First-principles data

According to HSE06, BaHfAs2O8 [P-3m1] has a computed band gap of 5.78 eV. At the HSE06 level, the Hf-Li-Zn compound HfLi4Zn [F-43m, cubic] shows a computed band gap of 0.00 eV. According to rSCAN, titanium molybdenum tantalum carbide (TiMoTaC3) [P3m1, trigonal] (-3% uniaxial strain along [0001]) has a computed band gap of 0.00 eV. According to r²SCAN, zirconium tungsten niobium carbide (ZrW2NbC4) [C2/m, monoclinic] (+2.4% biaxial strain in the (001) plane, other dimensions held) has a computed band gap of 0.00 eV. At the MVS level, strontium scandium sulfide (SrScS2) [R-3m, rhombohedral] shows a computed band gap of 0.00 eV. According to rev-vdW-DF2, VSeTe [P-3m1, trigonal] has a computed band gap of 0.00 eV. At the DD-PBE0 level, Be2Sn2P3As [C2, monoclinic] shows a computed band gap of 1.32 eV. At the GW (G0W0@HSE06) level, LiIn5S4Se4 [P-42m, tetragonal] (+1% uniaxial strain along [110]) shows a computed band gap of 2.47 eV. According to HISS, titanium gallium nitride (Ti3GaN2) [P6_3/mmc, hexagonal] has a computed band gap of 0.00 eV. According to r2SCAN-L, ytterbium palladium arsenide (YbPdAs) [P-62m, hexagonal] (at 6 GPa) (remark: 4f levels left out) has a computed band gap of 0.00 eV. According to optPBE-vdW, Ga8P4As3Sb [P3m1, trigonal] (+2% uniaxial strain along [11-20]) has a computed band gap of 0.00 eV. At the HSE06 level, TiFe5 [F-43m] (remark: doubtful) shows a computed band gap of 0.00 eV. According to DD-RSH-CAM, C4H12Br6O4Ta2 [P-1, triclinic] has a computed band gap of 5.07 eV. According to HSE06, Pb2La2ZnW2O12 [R-3, rhombohedral] has a computed band gap of 3.95 eV. According to HSE06, calcium magnesium aluminum oxide (CaMgAl2O5) [Cm, monoclinic] has a computed band gap of 4.85 eV. According to PBEsol, the Ir-In compound IrIn2 [Fddd, orthorhombic] (-0.75% uniaxial strain along [100]) has a computed band gap of 0.00 eV. According to PBEsol+DMFT, ruthenium germanide (Ru2Ge) [P6_3/mmc, hexagonal] has a computed band gap of 0.00 eV. At the ωB97X level, Bi3SbTe3 [P2_1/m, monoclinic] (on the lattice of Bi3SbSe3) shows a computed band gap of 3.89 eV. At the PBEsol+D3 level, barium antimonide (BaSb3) [P2_1/c, monoclinic] shows a computed band gap of 0.51 eV. According to LDA, niobium gold carbide (Nb2AuC) [P6_3/mmc, hexagonal] has a computed band gap of 0.00 eV. According to r2SCAN+SOC, LaAu2SbAs [P4/nmm, tetragonal] (on the lattice of LaPd2SbAs) has a computed band gap of 0.00 eV. At the HSE06 level, Pb2SnS2Te [P3m1, trigonal] shows a computed band gap of 0.63 eV. According to r²SCAN, hafnium tantalum titanium oxide (HfTaTi2O8) [C2/m, monoclinic] (+4.5% biaxial strain in the (001) plane) has a computed band gap of 0.00 eV. According to r²SCAN, NbAg [P4/nmm] has a computed band gap of 0.00 eV. According to B3LYP, CaOF [C2/m, monoclinic] (+3.6% biaxial strain in the (001) plane) has a computed band gap of 6.00 eV. At the HSE06 level, the Ni-Au compound NiAu4 [I4/mmm, tetragonal] shows a computed band gap of 0.00 eV. According to PBEsol, BaRhTeO6 [P312, trigonal] has a computed band gap of 0.00 eV. According to HSE06, the Co-Pt-Cu compound Co2PtCu [P4mm, tetragonal] (on the lattice of Co2NiCu) has a computed band gap of 0.00 eV. According to HSE06, tungsten ruthenium cobalt silicide (WRu3CoSi5) [P4mm, tetragonal] (+1.2% biaxial strain in the (001) plane) has a computed band gap of 0.00 eV. According to r²SCAN, SrSc2InGe [I4mm] has a computed band gap of 0.00 eV. According to LAK, W3MoO12 [Pmm2] has a computed band gap of 0.86 eV. According to TASK, the Mn-Co-Pb compound Mn2CoPb3 [Cmmm, orthorhombic] has a computed band gap of 0.00 eV.